With the DFT code (rVV10), we obtain for Hf in siliceous OFF containing 0 Ge a binding of H2O of 73.0 kJ/mol, a binding of CH3CN of 104 kJ/mol, a density of 1.73 g/cm³ and a largest sphere that passes of 6.0 Å.